First-principles data

1. CaPt2O4 [P42/mmc]: DFT (r2SCAN) per-atom electron population of the occupied Pt(5d) states 8.0, DOS-weighted average of E − E<sub>F</sub> over occupied Pt 5d states -3.62 eV, per-atom electron population of the occupied O(2p) states 4.9, DOS-weighted average of E − E<sub>F</sub> over occupied O 2p states -3.63 eV
2. Cu<sub>4</sub>Zr<sub>3</sub>Ge<sub>6</sub> [I4/mmm]: DFT (r2SCAN) per-atom electron population of the occupied Ge(4p) states 3.0, DOS-weighted average of E − E<sub>F</sub> over occupied Ge 4p states -3.61 eV
3. BiCo<sub>6</sub>La<sub>12</sub> [Im-3]: DFT (r2SCAN) per-atom electron population of the occupied La(5d) states 2.3, DOS-weighted average of E − E<sub>F</sub> over occupied La 5d states -1.58 eV, per-atom electron population of the occupied La(4f) states 0.2, DOS-weighted average of E − E<sub>F</sub> over occupied La 4f states -1.27 eV, per-atom electron population of the occupied Co(3d) states 7.9, DOS-weighted average of E − E<sub>F</sub> over occupied Co 3d states -1.72 eV
4. BiSnZnSb [R3m]: r2SCAN+rVV10 per-atom electron population of the occupied Zn(3d) states 10, DOS-weighted average of E − E<sub>F</sub> over occupied Zn 3d states -7.40 eV, per-atom electron population of the occupied Sn(5s) states 1.5, DOS-weighted average of E − E<sub>F</sub> over occupied Sn 5s states -7.94 eV, per-atom electron population of the occupied Sn(5p) states 2.4, per-atom electron population of the occupied Bi(6s) states 1.8
5. MoRh5In4 [P4/mmm]: DFT (r2SCAN) per-atom electron population of the occupied Mo(4d) states 5.0, DOS-weighted average of E − E<sub>F</sub> over occupied Mo 4d states -2.69 eV, per-atom electron population of the occupied Rh(4d) states 8.4, DOS-weighted average of E − E<sub>F</sub> over occupied Rh 4d states -2.53 eV, per-atom electron population of the occupied In(5s) states 0.9, DOS-weighted average of E − E<sub>F</sub> over occupied In 5s states -6.92 eV
6. GdLaO<sub>2</sub> [R-3m]: DFT (r2SCAN) per-atom electron population of the occupied Gd(4f) states 7.1, DOS-weighted average of E − E<sub>F</sub> over occupied Gd 4f states -5.60 eV, per-atom electron population of the occupied O(2p) states 4.8, DOS-weighted average of E − E<sub>F</sub> over occupied O 2p states -5.79 eV
7. Al<sub>8</sub>Fe<sub>4</sub>Mg [I4/mmm]: DFT (r2SCAN) per-atom electron population of the occupied Fe(3d) states 7.0, DOS-weighted average of E − E<sub>F</sub> over occupied Fe 3d states -2.43 eV, per-atom electron population of the occupied Al(3p) states 2.4, DOS-weighted average of E − E<sub>F</sub> over occupied Al 3p states -3.99 eV
8. In<sub>2</sub>Mg<sub>5</sub>Si<sub>2</sub> [Cmce]: DFT (r2SCAN) per-atom electron population of the occupied In(5s) states 1.5, DOS-weighted average of E − E<sub>F</sub> over occupied In 5s states -5.28 eV, per-atom electron population of the occupied In(5p) states 2.8, DOS-weighted average of E − E<sub>F</sub> over occupied In 5p states -2.39 eV, per-atom electron population of the occupied Si(3p) states 4.0, DOS-weighted average of E − E<sub>F</sub> over occupied Si 3p states -3.08 eV
9. SrSbO<sub>2</sub>Cl [Cmcm]: DFT (r2SCAN) per-atom electron population of the occupied Sb(5s) states 1.5, occupied Sb 5s band center relative to the valence band maximum -6.42 eV, per-atom electron population of the occupied Sb(5p) states 1.6, occupied Sb 5p band center relative to the valence band maximum -3.57 eV, per-atom electron population of the occupied O(2p) states 5.1, occupied O 2p band center relative to the valence band maximum -3.10 eV
10. TiScC<sub>2</sub> [P6<sub>3</sub>/mmc]: DFT (r2SCAN) per-atom electron population of the occupied Sc(3d) states 1.8, DOS-weighted average of E − E<sub>F</sub> over occupied Sc 3d states -2.69 eV, per-atom electron population of the occupied Ti(3d) states 2.8, DOS-weighted average of E − E<sub>F</sub> over occupied Ti 3d states -3.08 eV, per-atom electron population of the occupied C(2p) states 3.3, DOS-weighted average of E − E<sub>F</sub> over occupied C 2p states -3.81 eV
11. PdIrSrGe<sub>2</sub> [I-4m2]: DFT (r2SCAN) per-atom electron population of the occupied Ge(4p) states 3.0, DOS-weighted average of E − E<sub>F</sub> over occupied Ge 4p states -3.69 eV
12. AlAgCa<sub>4</sub> [P4/mmm]: DFT (r2SCAN) per-atom electron population of the occupied Ag(4d) states 9.9, DOS-weighted average of E − E<sub>F</sub> over occupied Ag 4d states -4.97 eV, per-atom electron population of the occupied Al(3p) states 3.1, DOS-weighted average of E − E<sub>F</sub> over occupied Al 3p states -1.35 eV
13. C<sub>24</sub>H<sub>26</sub>N<sub>4</sub>Ni<sub>2</sub>O<sub>16</sub> [P-1]: r2SCAN+rVV10 per-atom electron population of the occupied C(2p) states 2.5, occupied C 2p band center relative to the valence band maximum -5.54 eV, per-atom electron population of the occupied O(2p) states 4.8, occupied O 2p band center relative to the valence band maximum -4.32 eV
14. Mg3Al4Ge2 [P-62m]: DFT (r2SCAN) per-atom electron population of the occupied Al(3p) states 2.4, DOS-weighted average of E − E<sub>F</sub> over occupied Al 3p states -4.22 eV, per-atom electron population of the occupied Ge(4s) states 1.5, DOS-weighted average of E − E<sub>F</sub> over occupied Ge 4s states -8.94 eV, per-atom electron population of the occupied Ge(4p) states 3.6, DOS-weighted average of E − E<sub>F</sub> over occupied Ge 4p states -3.37 eV
15. Li2NiCoF6 [R3]: r2SCAN+U per-atom electron population of the occupied Ni(3d) states 8.1, occupied Ni 3d band center relative to the valence band maximum -2.53 eV, per-atom electron population of the occupied Co(3d) states 7.1, occupied Co 3d band center relative to the valence band maximum -2.11 eV, per-atom electron population of the occupied F(2p) states 5.8, occupied F 2p band center relative to the valence band maximum -3.95 eV
16. LaKSiS<sub>4</sub> [P2<sub>1</sub>]: r2SCAN+rVV10 per-atom electron population of the occupied K(3p) states 6.0, occupied K 3p band center relative to the valence band maximum -12.72 eV, per-atom electron population of the occupied La(5d) states 1.7, per-atom electron population of the occupied La(4f) states 0.2, occupied La 4f band center relative to the valence band maximum -1.22 eV, per-atom electron population of the occupied Si(3p) states 2.2
17. Np<sub>2</sub>CeK<sub>2</sub>S<sub>6</sub> [C2/m]: r2SCAN+rVV10 per-atom electron population of the occupied Np(5f) states 4.1, occupied Np 5f band center relative to the valence band maximum -0.64 eV, per-atom electron population of the occupied S(3p) states 4.7, occupied S 3p band center relative to the valence band maximum -2.75 eV
18. Sn<sub>5</sub>Rh<sub>3</sub>Ho<sub>2</sub> [Cmc2<sub>1</sub>]: DFT (r2SCAN) per-atom electron population of the occupied Ho(5d) states 2.2, DOS-weighted average of E − E<sub>F</sub> over occupied Ho 5d states -2.56 eV, per-atom electron population of the occupied Rh(4d) states 8.5, DOS-weighted average of E − E<sub>F</sub> over occupied Rh 4d states -2.51 eV, per-atom electron population of the occupied Sn(5s) states 1.3, DOS-weighted average of E − E<sub>F</sub> over occupied Sn 5s states -7.74 eV
19. Sr3Cu2Ge4 [C2/m]: DFT (r2SCAN) per-atom electron population of the occupied Cu(3d) states 9.8, DOS-weighted average of E − E<sub>F</sub> over occupied Cu 3d states -3.09 eV, per-atom electron population of the occupied Ge(4s) states 1.5, DOS-weighted average of E − E<sub>F</sub> over occupied Ge 4s states -8.42 eV, per-atom electron population of the occupied Ge(4p) states 3.5, DOS-weighted average of E − E<sub>F</sub> over occupied Ge 4p states -2.30 eV
20. Bi<sub>4</sub>Zn<sub>2</sub>CaSr [I4mm]: r2SCAN+rVV10 per-atom electron population of the occupied Zn(3d) states 10, DOS-weighted average of E − E<sub>F</sub> over occupied Zn 3d states -7.80 eV, per-atom electron population of the occupied Bi(6s) states 1.9, DOS-weighted average of E − E<sub>F</sub> over occupied Bi 6s states -11.02 eV, per-atom electron population of the occupied Bi(6p) states 4.1, DOS-weighted average of E − E<sub>F</sub> over occupied Bi 6p states -2.54 eV
21. RbCr(C<sub>2</sub>O<sub>4</sub>)<sub>2</sub>·2H<sub>2</sub>O [C2/m]: r2SCAN+U per-atom electron population of the occupied C(2p) states 1.9, occupied C 2p band center relative to the valence band maximum -6.50 eV, per-atom electron population of the occupied O(2p) states 4.8, occupied O 2p band center relative to the valence band maximum -3.87 eV
22. C<sub>5</sub>H<sub>11</sub>KO<sub>8</sub>S [P2<sub>1</sub>]: r2SCAN+rVV10 per-atom electron population of the occupied K(3p) states 6.0, occupied K 3p band center relative to the valence band maximum -11.18 eV, per-atom electron population of the occupied H(1s) states 0.6, occupied H 1s band center relative to the valence band maximum -5.50 eV, per-atom electron population of the occupied C(2p) states 2.6, occupied C 2p band center relative to the valence band maximum -5.20 eV
23. KTlC<sub>4</sub>N<sub>4</sub> [I4<sub>1</sub>/a]: DFT (r2SCAN) per-atom electron population of the occupied K(3p) states 6.0, occupied K 3p band center relative to the valence band maximum -9.97 eV, per-atom electron population of the occupied Tl(6s) states 0.9, occupied Tl 6s band center relative to the valence band maximum -6.53 eV, per-atom electron population of the occupied Tl(6p) states 1.5, occupied Tl 6p band center relative to the valence band maximum -1.94 eV
24. Ti<sub>2</sub>MnLi<sub>3</sub>Se<sub>6</sub> [P-1]: DFT (r2SCAN) per-atom electron population of the occupied Mn(3d) states 5.3, occupied Mn 3d band center relative to the valence band maximum -3.18 eV, per-atom electron population of the occupied Ti(3d) states 2.6, occupied Ti 3d band center relative to the valence band maximum -2.71 eV, per-atom electron population of the occupied Se(4p) states 4.9, occupied Se 4p band center relative to the valence band maximum -3.13 eV